{"compound": "Ag2ZrCl6", "space_group": "R-3", "method": "evGW@r2SCAN", "calculated electronic band gap [eV]": 5.5}
{"compound": "CaZn", "space_group": "Pm-3m", "method": "hybrid DFT (HSE06)", "volume [Å^3/atom]": 25}
{"compound": "Ti2Fe3Al", "space_group": "P4/mmm", "method": "OFR2", "remark": "doubtful: it includes the strain energy of another functional's geometry", "E_form [eV per atom]": -0.4}
{"compound": "HgInAsS", "space_group": "R3m", "method": "SOGGA", "compression modulus [GPa]": 58}
{"compound": "InMoN2", "space_group": "Pmm2", "method": "PET-MAD-S 1.6 (machine-learned potential)", "remark": "doubtful: it relaxed to a cell whose proportions differ from the given one's by over 8%", "E_form [eV per atom]": 0.1}
{"compound": "HfZr2S6", "space_group": "P-31m", "method": "MACE-MPA-0+D3(BJ) (machine-learned potential)", "polycrystalline shear modulus in the Voigt-Reuss-Hill approximation [GPa]": 25.00, "VRH Young's modulus [GPa]": 64.06, "elastic stiffness constant C11 [GPa]": 158.7, "elastic stiffness constant C12 [GPa]": 34.43, "elastic stiffness constant C13 [GPa]": 16.38, "elastic stiffness constant C33 [GPa]": 52.86}
{"compound": "InB3N2P2", "space_group": "Pmm2", "method": "mBJ", "optical absorption threshold at 10 per micron [eV]": 1.052, "R(589 nm) [%]": 31.72, "index of refraction at 589 nm": 3.058, "optical extinction coefficient at a wavelength of 589 nm": 1.203, "index of refraction at 193 nm": 2.011, "optical extinction coefficient at a wavelength of 193 nm": 0.918}
{"compound": "SrPd2AsP3", "space_group": "Imm2", "system": "+0.8% biaxial strain in the (010) plane", "method": "DFT (r2SCAN)", "d_max from As to its first coordination shell [Å]": 2.527, "out-of-plane strain ε_⊥ for the (010) orientation [%]": -0.569}
{"compound": "V5S8", "space_group": "C2/m", "method": "hybrid DFT (HSE06)", "calculated electronic band gap [eV]": 0.8}
{"compound": "BaZn2Si2O7", "space_group": "Cmcm", "system": "shear strain of +3% between the [100] and [001] directions", "method": "hybrid DFT (HSE06)", "optical absorption threshold at 10 per micron [eV]": 6.859, "R(589 nm) [%]": 6.025, "index of refraction at 589 nm": 1.651, "optical extinction coefficient at a wavelength of 589 nm": 0.000, "index of refraction at 193 nm": 1.897, "optical extinction coefficient at a wavelength of 193 nm": 0.102}
{"compound": "C6H9N3S2", "space_group": "P21", "system": "+2.4% biaxial strain parallel to (001), zero out-of-plane strain", "method": "HSE12", "m_e* [mₑ]": 2.48}
{"compound": "Sc3Pt2Ga", "space_group": "Immm", "system": "biaxially strained by -0.5% in the (010) plane", "method": "DFT (r2SCAN)", "a [Å]": 3.535, "unit cell dimension b [Å]": 4.349, "unit cell dimension c [Å]": 14.60, "density ρ [g cm⁻³]": 8.799, "average distance from each atom to its closest neighbor [Å]": 2.712, "shortest center-to-vertex distance in the Ga coordination polyhedron [Å]": 2.802}
{"compound": "MgZnS2", "space_group": "Cc", "method": "hybrid DFT (HSE06)", "E_form [eV per atom]": -1.2}
{"compound": "WIr3Co2", "space_group": "C2/m", "method": "MACE-MPA-0 (machine-learned potential)", "compression modulus [GPa]": 284}
{"compound": "AlB5N4P2", "space_group": "P-6m2", "method": "evGW0@r2SCAN", "calculated electronic band gap [eV]": 1.7}
{"compound": "SnSi7C8", "space_group": "R3m", "system": "biaxially strained by +1% in the (0001) plane", "method": "DFT (r2SCAN)", "calculated electronic band gap [eV]": 1.2}
{"compound": "Ta2MnPt9", "space_group": "P4/mmm", "method": "BEEF-vdW", "E_form [eV per atom]": -0.6}
{"compound": "Rb4Te3Se", "space_group": "Pm", "system": "+3% biaxial strain parallel to (001), zero out-of-plane strain", "method": "DFT (r2SCAN)", "directionally averaged hole effective mass (harmonic mean) [mₑ]": 0.740, "strain energy E_s [meV per atom]": 6.184, "mean in-plane stress (negative in compression) [GPa]": 0.779}
{"compound": "As2Se3", "space_group": "C2/m", "system": "ε_[010] = +2%, uniaxial", "experiment": "unstrained As2Se3 (phase not stated): optical gap 1.78 eV (single crystal, 298 K, photon energy where absorption coefficient is 100 cm-1)", "method": "PBE0", "calculated electronic band gap [eV]": 1.6}
{"compound": "Rb2KCu3As2", "space_group": "R-3m", "method": "r2SCAN+D3(BJ)", "remark": "doubtful: it includes the strain energy of another functional's geometry", "E_form [eV per atom]": -0.3}
{"compound": "SrAsP", "space_group": "Pna21", "method": "hybrid DFT (HSE06)", "calculated electronic band gap [eV]": 1.7}
{"compound": "MnCo2InN", "space_group": "P4/mmm", "method": "DFT (r2SCAN)", "total magnetic moment per atom [μB per atom]": 1.1}
{"compound": "CuO", "space_group": "Fm-3m", "method": "WC", "DOS within ~0.2 eV of E_F [states/eV per atom]": 0.717, "mean carrier speed at the Fermi energy [10⁵ m/s]": 4.728}
{"compound": "cubic TiAl3", "system": "biaxially strained by +1.5% in the (001) plane", "method": "DFT (r2SCAN)", "volume [Å^3/atom]": 16}
{"compound": "CePtIn2", "space_group": "Cmcm", "method": "DFT-PBEsol", "volume [Å^3/atom]": 22}
{"compound": "RaTiF6", "space_group": "R-3m", "method": "DFT (r2SCAN)", "volume [Å^3/atom]": 15}
{"compound": "V2MoGe2", "space_group": "P4/mbm", "system": "biaxially strained by +1% in the (110) plane", "method": "DFT (r2SCAN)", "volume [Å^3/atom]": 15}
{"compound": "Cs2PdF6", "space_group": "Fm-3m", "system": "with the lattice vectors of Fr2PdF6", "method": "DFT-PBEsol", "remark": "doubtful", "directionally averaged hole effective mass (harmonic mean) [mₑ]": 6.987}
{"compound": "RbLi2BrCl2", "space_group": "Immm", "method": "hybrid DFT (HSE06)", "E_form [eV per atom]": -1.9}
{"compound": "SrIr3Al2", "space_group": "P6/mmm", "method": "SevenNet-0 (machine-learned potential)", "compression modulus [GPa]": 115}
{"compound": "S", "space_group": "I4/mmm", "method": "rVV10", "DOS within ~0.2 eV of E_F [states/eV per atom]": 0.357, "mean carrier speed at the Fermi energy [10⁵ m/s]": 8.111}
{"compound": "PdAgCuO4", "space_group": "Imma", "system": "+0.5% biaxial strain in the (001) plane", "method": "DFT (r2SCAN)", "DOS within ~0.4 eV of E_F [states/eV per atom]": 0.440, "strain energy E_s [meV per atom]": 0.177, "mean in-plane stress (negative in compression) [GPa]": 0.656}